Calculated properties

rhombohedral perovskite lanthanum aluminium oxide, N_{O}-N_{O} pair, charge +2, C1 symmetry, atom: one of the defect's two N, with 1 N, 2 Al and 4 La as neighbours / r²SCAN / on-site force constant (stiffest axis, with all other atoms held): 54.6 eV/Å² / on-site force constant (middle axis, with all other atoms held): 10.2 eV/Å² / on-site force constant (softest axis, with all other atoms held): 6.21 eV/Å²
Zn_3 cluster on H-terminated 4H-SiC(0001) (one H per top-layer Si atom), lowest flat-lying form / r²SCAN+rVV10 / shortest Zn-Zn distance within the cluster: 2.67 Å / shortest distance to a surface H atom: 2.79 Å / net Bader charge on the cluster: 0.06 e / net Hirshfeld spin moment on the cluster: 0.0 μB / adhesion energy against the free cluster frozen in this shape (positive if bound): 0.44 eV
monolayer WS2 capped with amorphous HfO2, W atom (bonded to 5 S at 2.37 to 2.41 Å; 2.4 Å from the defect's centre; 3.0 Å into the monolayer WS2 from the other interface) at an S vacancy (charge -1; spin moment 1 μB; 1.5 Å into the monolayer WS2 from the interface) in a stack / PBEsol ΔSCF on HSE06+D3(BJ) geometries (remark: atoms' shifts narrowly missed their lab check; one small model of the interface; the mean of any spin-split line) / core-level W 4f binding-energy shift (relative to the same atom without the defect): -0.80 eV
hafnon (hafnium(IV) silicate), Al_{Si}-Al_{Si} pair, charge -1, spin 1/2, about Cs symmetry / HSE06 (remark: this charge is never the stable one) / net spin on all the Al atoms: -0.01 electrons / net spin on all the Hf atoms: -0.02 electrons / net spin on all the O atoms: 1.03 electrons / net spin on all the Si atoms: 0.00 electrons
decomposition of chemisorbed or physisorbed CH3N(CH3)CHCH to surface-bound CH3N(CH2)CHCH and H on Co/Si-terminated CoSi2(110) / optB88-vdW//rev-vdW-DF2 (remark: the same calculation in rev-vdW-DF2 missed its lab check) / activation barrier from the adsorbed reactant: 1.05 eV
(001) surface of monoclinic HfO2, hydroxylated with 7.6 bridging OH per nm², reaction O-H* + (O)2GaMe* → (O)3Ga* + CH4 (later ligand exchange; following O-H* + GaMe3 → O-GaMe2* + CH4 and then O-H* + O-GaMe2* → (O)2GaMe* + CH4; the grafted Ga is bonded to three O of the surface), 1.06 nm² cell / HSE06-D3(BJ)//r²SCAN+rVV10 (remark: may be largely strain) / calculated gap of the thin slab with its surface states (after the step, with any gaseous product gone): 5.33 eV / highest occupied level of the slab (after the step, with any gaseous product gone, relative to vacuum): -7.55 eV / lowest unoccupied level of the slab (after the step, with any gaseous product gone, relative to vacuum): -2.22 eV
W(NtBu)2(NMe2)2 adsorbed on Si0.5Ge0.5(100), with OH on each dimer's Si and H on its Ge, on alternate sides of the row, coverage 0.41 per nm², intact / RPBE-D3//r²SCAN+rVV10 (remark: not checked against measurements; one random arrangement of the alloy) / adsorption energy (negative if bound): -0.89 eV
bimolecular gas-phase exchange AlHCl2 + SiH4 → AlH2Cl + SiH3Cl / CCSD(T)//ωB97X-D3(BJ) (remark: not checked against measurements) / activation enthalpy at 298 K (from separated reactants, singlet path): 82.2 kJ/mol
Mo_3/NH-TiN(111) (full NH layer on the next N sites), unreacted with the surface / r²SCAN+rVV10 (remark: this method missed its lab check; rests on an intact structure that is metastable against reacting with the surface; an idealized termination) / energy of the heaped or upright form less the flat-lying form: -0.33 eV
clean AlN(10-10) surface, ordered monolayer of the thiol C2H6S (R-SH → RS* + H*, R = ethyl, H* on a surface anion) / optB88-vdW on rev-vdW-DF2 geometries (remark: not checked against measurements; a small difference, which magnifies errors) / reaction energy per added molecule (on going from 2.59 to 3.24 per nm², negative if favourable): -3.3 eV / reaction energy per added molecule (on going from 3.24 to 4.32 per nm², negative if favourable): -2.9 eV
surface-fluorinated bixbyite Y2O3(111) (3.1 F_br/nm²), C atom (in C5H7O2; bonded to H and 2 C) of reacted acetylacetone (enol) (split into C5H7O2 (on Y) and H (on O)), coverage 0.52 per nm² / PBEsol ΔSCF on r²SCAN+rVV10 geometries (remark: not checked against measurements; other products may be lower) / core-level C 1s binding-energy shift (relative to C bonded to H and 2 C in gaseous Hacac): -1.06 eV
gaseous AsMe2(SiMe3), name: dimethyl(trimethylsilyl)arsine / ωB97M-V//ωB97X-D3(BJ) (remark: not checked against measurements) / vertical ionization energy: 8.00 eV / adiabatic ionization energy: 7.30 eV
reaction Ru(cyclo[CH2CHCHCHCHCH])(PhEt)* → Ru(PhEt)* + cyclo[CH2CHCHCHCHCH]* on Ru(10-11), PhEt: ethylbenzene / harmonic transition-state theory on RPBE//rev-vdW-DF2 (remark: the saddle is mainly another motion than the bond's breaking) / log10 of the backward rate constant in s⁻¹ (300 °C, per site at unit coverages): 3.9
c-boron nitride, S_{N}-O_{N} pair, charge +1, spin 1/2, about Cs symmetry, nucleus: O with 3 B at 1.54 to 1.55 Å, part of the defect, 2.11 Å from the atom with the most spin / DD-PBE0 on HSE06 geometries (remark: this charge is never the stable one) / isotropic ¹⁷O hyperfine coupling a: -204 MHz / axial ¹⁷O hyperfine coupling b (A∥ = a + 2b): -9.63 MHz / quadrupole coupling eQVzz/h of ¹⁷O: 7.13 MHz / net spin on the atom (in its Voronoi cell): 0.079 electrons
a-Si4O5N2, reaction Si-O + H2 → Si-H + H-O of one molecule with one Si-O bond, at one 1.62 Å bond picked as typical, with the attacked Si bonded to 3 O and 1 N, and the leaving O to 2 Si at an angle of 124° to the bond, before the molecule comes / r²SCAN+rVV10 (remark: a learned potential made the glass) / Bader charge of the attacked Si: 3.23 e / Bader charge of the leaving O: -1.63 e
LaCl3(10-10), reaction La(OCH3)2* + Cl* + CH3OH(g) → La(OCH3)3* + HCl(g) at a top La atom (originally bonded to 8 Cl), 1.96 nm² cell / rev-vdW-DF2//r²SCAN+rVV10 (remark: not checked against measurements; a state may be metastable) / reaction energy of the ligand's uptake: 0.61 eV
amorphous In-Ga oxide (In:Ga = 1:1), 13 non-hydroxyl O atoms (those within 4 Å of the defect) at interstitial H (charge +1; as a hydroxyl; nearest metals In at 2.7 Å, In at 2.7 Å, In at 2.8 Å, Ga at 3.0 Å and Ga at 3.4 Å) / r²SCAN (remark: not checked against measurements; a learned potential made the glass; without the cell's charged background, about 0.2 eV higher per unit of positive charge) / mean initial-state O 1s binding-energy shift (relative to the same atoms without the defect): 0.18 eV
reaction AlH(acac)* → Al(acac)* + H* on Al-terminated Ni2Al3(10-11), acac: acetylacetonate / optB88-vdW//rev-vdW-DF2 (remark: this method puts whole depositions too far uphill) / reaction energy (each species adsorbed separately): 0.28 eV
interfacial B in the Mo(110)/Si3N4(0001) coincidence interface (beta polymorph of Si3N4), one solute atom per 1.05 nm², matched at 15:2 surface cells, rotated by 19.5°, Si3N4 strained by 3.6% and 1.5% / PBEsol (remark: not checked against measurements; an idealized interface, with no sites tried inside the Si3N4) / segregation energy from an interstitial site in bulk Mo (negative if bound) (most stable site): -2.06 eV
β-phase Si3N4 (0001) surface with areal densities of 6.0 NH2/nm² and 6.0 NH/nm², band of the N-H stretch of NH bonded to Hf and N (one mode per cell) at the reacting site after the step N-HfCl3* + N2H4 → N-HfCl2(NHNH2)* + HCl (earlier: HfCl4 binds at N-H and loses Cl as HCl), 1.5 nm² cell / rev-vdW-DF2 (remark: such values missed their lab check in r2SCAN+rVV10; the product may have lower forms) / harmonic wavenumber: 3358 cm-1
Ir(111) with no preadsorbed species, band of the symmetric Si-F stretch of F bonded to Si (one mode per cell) at the reacting site before the step F* + SiF3* → SiF4 (earlier: SiF4 dissociates at its bond to F), 1.0 nm² cell / r²SCAN+rVV10 / mean length of the stretching bonds: 1.593 Å / Cartesian force constant between the bond's two atoms (along the bond): 28.8 eV/Å²
amorphous In-Ga-Zn oxide (In:Ga:Zn = 3:2:1), In atom (bonded to 6 O; to 7 O without the defect; 2.64 Å from the defect) at an O vacancy (charge 0; the missing O was bonded to 3 In and 1 Ga; nearest metals Ga at 1.6 Å, In at 2.0 Å, In at 2.6 Å, In at 2.6 Å and In at 3.6 Å) / r²SCAN (remark: not checked against measurements; a learned potential made the glass; with the core hole its sign may differ) / initial-state In 1s binding-energy shift (relative to its element's mean in the defect-free film): 0.43 eV / initial-state In 1s binding-energy shift (relative to the same atom without the defect): 0.13 eV
non-crystalline In-Zn oxide of metal composition In:Zn = 5:1, In atom (bonded to 5 O; 3.75 Å from the defect) at an O vacancy (charge 0; the missing O was bonded to 3 In; nearest metals In at 1.6 Å, In at 1.7 Å, In at 2.0 Å and In at 3.8 Å) / HSE06 on r²SCAN geometries (remark: such values missed their lab check, which had only other elements; a learned potential made the glass; the sign means little, as η is near 1) / quadrupole coupling C_Q of ¹¹⁵In: 95 MHz
InGaZnO4 (amorphous, low density, 5.24 g/cm³), O atom (bonded to 2 Ga and 1 Zn; 3.70 Å from the defect) at an O vacancy with one H 2.5 Å away (charge -1; as H on metal; the missing O was bonded to 2 In and 2 Zn; the metals nearest to the vacant site are In at 1.7 Å, Zn at 1.8 Å, In at 2.1 Å, Zn at 2.3 Å and Ga at 3.4 Å) / LAK on r²SCAN geometries (remark: such values missed their lab check; a learned potential made the glass; it may ionize in a larger cell; metals trap two of the electrons, and in HSE06 such forms are almost never as stable as charge +1) / quadrupole coupling C_Q of ¹⁷O: 4.09 MHz